Simulation summary

compound & space group & system & method & remark & result & experiment \\
\hline
Ag3PSe4 & Pmn21 & Si substituting for P, 1 in 4 & r2SCAN & - & unit-cell edge length a 7.945 angstrom; lattice parameter b 7.356 angstrom; c-axis length 6.663 angstrom; average distance from the impurity site to the 4 nearest atoms 2.280 angstrom; volume change per atom -0.140 % & - \\
stannite-type Cu$_2$CdSiTe$_4$ & - & - & PBEsol & - & unit-cell edge length a 6.090 angstrom; c-axis length 11.76 angstrom; volumetric mass density 5.922 g/cc; nearest-neighbor distance averaged over all atoms 2.578 angstrom; smallest interatomic separation 2.543 angstrom & a = 6.073 Å (tetragonal), density = 5.86 g/cm³ (stannite, 300 K, X-ray) \\
ordered Sr$_{0.8}$Ca$_{0.2}$O & I4/m & Cu atom occupying a Ca lattice site (CuCa), substituted fraction x = 1/4 & r2SCAN & - & unit-cell edge length a 7.965 angstrom; c-axis length 5.144 angstrom; average distance from the impurity site to the 6 nearest atoms 2.405 angstrom; volume change per atom -1.139 % & - \\
Ba$_5$In$_2$Sn & Fmmm & - & r2SCAN & - & unit-cell edge length a 12.74 angstrom; lattice parameter b 12.74 angstrom; c-axis length 17.54 angstrom & - \\
MgIn$_2$SnAs$_4$ & I-42m & Ge atom occupying an In lattice site (GeIn), substituted fraction x = 1/10 & r2SCAN & - & unit-cell edge length a 6.091 angstrom; c-axis length 12.07 angstrom; average distance from the impurity site to the 4 nearest atoms 2.529 angstrom; volume change per atom -0.257 % & - \\
Sc$_5$In$_2$Al & Fmmm & Zn atom occupying an Al lattice site (ZnAl), substituted fraction x = 1/4 & r2SCAN & - & unit-cell edge length a 6.252 angstrom; lattice parameter b 6.252 angstrom; c-axis length 18.08 angstrom; average distance from the impurity site to the 12 nearest atoms 3.159 angstrom; volume change per atom -0.309 % & - \\
Ir$_2$Ga & P2/m & Co atom occupying an Ir lattice site (CoIr) (next to 6 Ga and 7 Ir), substituted fraction x = 1/16 & r2SCAN & - & unit-cell edge length a 4.614 angstrom; lattice parameter b 2.792 angstrom; c-axis length 6.554 angstrom; average distance from the impurity site to the 13 nearest atoms 2.729 angstrom; volume change per atom -0.980 % & - \\
ordered Hg$_{0.125}$Zn$_{0.875}$S$_{0.75}$Se$_{0.25}$ & P3m1 & - & r2SCAN & - & unit-cell edge length a 3.894 angstrom; c-axis length 25.67 angstrom & - \\
ordered In$_{0.5}$Al$_{0.5}$P$_{0.5}$Sb$_{0.5}$ & Pmm2 & Sn atom occupying an In lattice site (SnIn) (site 3 of 3), substituted fraction x = 1/6 & r2SCAN & - & unit-cell edge length a 4.304 angstrom; lattice parameter b 4.261 angstrom; volume change per atom 0.805 % & - \\
NbRuIr$_2$ & P4/mmm & - & r2SCAN & - & unit-cell edge length a 3.881 angstrom; c-axis length 3.905 angstrom & - \\
In8PAs7 & Amm2 & Hg substituting for In (site 3 of 5), 1 in 16 & r2SCAN & - & unit-cell edge length a 4.271 angstrom; lattice parameter b 17.23 angstrom; c-axis length 12.22 angstrom; average distance from the impurity site to the 4 nearest atoms 2.626 angstrom; volume change per atom -0.140 % & - \\
orthorhombic MgSiN2 & Pna21 & Mo substituting for Mg, 1 in 8 & HSE06 & - & unit-cell edge length a 5.242 angstrom; lattice parameter b 6.557 angstrom; c-axis length 4.954 angstrom; average distance from the impurity site to the 4 nearest atoms 2.202 angstrom; volume change per atom 0.687 % & - \\
Ba$_5$Al$_5$Si & P-6m2 & - & r2SCAN & - & unit-cell edge length a 6.013 angstrom; c-axis length 11.05 angstrom & - \\
Tl$_3$TiOF$_5$ & P1 & - & HSE06 & - & unit-cell edge length a 6.097 angstrom; lattice parameter b 6.295 angstrom; c-axis length 6.673 angstrom & - \\
SnGe$_{11}$ & P-4m2 & - & r2SCAN & - & unit-cell edge length a 4.068 angstrom; c-axis length 17.27 angstrom & - \\
Sc$_3$Co$_2$Zn$_3$ & P-62m & - & r2SCAN & - & unit-cell edge length a 6.681 angstrom; c-axis length 3.354 angstrom & - \\
YbCr$_2$Si$_2$ & I4/mmm & Ca atom occupying an Yb lattice site (CaYb), substituted fraction x = 1/5 & PBEsol & - & unit-cell edge length a 3.731 angstrom; c-axis length 10.83 angstrom; average distance from the impurity site to the 8 nearest atoms 2.927 angstrom; volume change per atom 0.874 % & - \\
NbIr2Co & P4/mmm & - & r2SCAN & - & unit-cell edge length a 3.845 angstrom; c-axis length 3.762 angstrom & - \\
ordered Pb$_2$SnSe$_{0.5}$Te$_{2.5}$ & P3m1 & Ge atom occupying a Pb lattice site (GePb) (site 4 of 4), substituted fraction x = 1/12 & r2SCAN & - & unit-cell edge length a 4.513 angstrom; c-axis length 22.60 angstrom; average distance from the impurity site to the 6 nearest atoms 3.176 angstrom; volume change per atom -0.410 % & - \\
germanium(IV) sulfide (GeS$_2$) & Fdd2 & I atom occupying a S lattice site (IS) (site 2 of 3), substituted fraction x = 1/24 & PBEsol & - & unit-cell edge length a 11.60 angstrom; lattice parameter b 22.42 angstrom; c-axis length 7.786 angstrom; average distance from the impurity site to the 2 nearest atoms 2.840 angstrom; volume change per atom 2.086 % & - \\
dinickel germanide (Ni$_2$Ge) & P6$_3$/mmc & Ta atom occupying a Ge lattice site (TaGe), with 8.33% tantalum & r2SCAN & - & unit-cell edge length a 4.005 angstrom; c-axis length 5.026 angstrom; average distance from the impurity site to the 11 nearest atoms 2.544 angstrom; volume change per atom 1.164 % & - \\
Y3Ru3Zn8 & C2/m & Au substituting for Ru (8-fold site), 1 in 6 & PBEsol & - & unit-cell edge length a 13.12 angstrom; lattice parameter b 8.912 angstrom; c-axis length 4.301 angstrom; average distance from the impurity site to the 8 nearest atoms 2.631 angstrom; volume change per atom 1.047 % & - \\
Hf6RuGa2 & P-62m & - & r2SCAN & - & unit-cell edge length a 7.832 angstrom; c-axis length 3.316 angstrom & - \\
Hf$_2$ZrNi & P4/mmm & Co atom occupying a Ni lattice site (CoNi), substituted fraction x = 1/8 & r2SCAN & - & unit-cell edge length a 3.193 angstrom; c-axis length 7.464 angstrom; average distance from the impurity site to the 8 nearest atoms 2.737 angstrom; volume change per atom -0.166 % & - \\
Ti2CrIr & Fm-3m & V substituting for Cr, 25% V & r2SCAN & - & unit-cell edge length a 6.155 angstrom; average distance from the impurity site to the 8 nearest atoms 2.686 angstrom; volume change per atom 1.058 % & - \\
kesterite-type Cu$_2$ZnGeTe$_4$ & - & Hf atom occupying a Cu lattice site (HfCu) (site 2 of 2), substituted fraction x = 1/8 & r2SCAN & - & unit-cell edge length a 6.105 angstrom; c-axis length 12.15 angstrom; average distance from the impurity site to the 4 nearest atoms 2.725 angstrom; volume change per atom 4.128 % & - \\
Sr2MnCu3As4 & P-4m2 & P substituting for As (site 2 of 3), 1 in 16 & PBEsol & not the ground state & unit-cell edge length a 4.275 angstrom; c-axis length 10.04 angstrom; average distance from the impurity site to the 4 nearest atoms 2.379 angstrom; volume change per atom -0.557 % & - \\
Ti3CrAl2C2 & P3m1 & - & r2SCAN & - & unit-cell edge length a 2.996 angstrom; c-axis length 13.41 angstrom & - \\
Fe$_4$TiSi$_3$ & P4/mmm & P atom occupying a Si lattice site (PSi) (site 1 of 3), substituted fraction x = 1/12 & r2SCAN & - & unit-cell edge length a 3.926 angstrom; c-axis length 5.538 angstrom; average distance from the impurity site to the 8 nearest atoms 2.344 angstrom; volume change per atom -0.168 % & - \\
HfS3 & P21/m & I substituting for S (site 3 of 3), 1 in 24 & r²SCAN+D3(BJ) & - & unit-cell edge length a 5.134 angstrom; lattice parameter b 3.605 angstrom; c-axis length 9.002 angstrom; average distance from the impurity site to the 4 nearest atoms 2.893 angstrom; volume change per atom 1.290 % & - \\
CaMgLa$_4$S$_6$ & P2/m & - & r2SCAN & - & unit-cell edge length a 7.046 angstrom; lattice parameter b 4.052 angstrom; c-axis length 10.06 angstrom; volumetric mass density 4.697 g/cc; nearest-neighbor distance averaged over all atoms 2.804 angstrom; conventional unit cell angle β 90.04 degrees & - \\
ordered CdSe$_{0.5}$Te$_{0.5}$ & Cm & - & r2SCAN & - & unit-cell edge length a 30.33 angstrom; lattice parameter b 4.489 angstrom; c-axis length 7.770 angstrom & - \\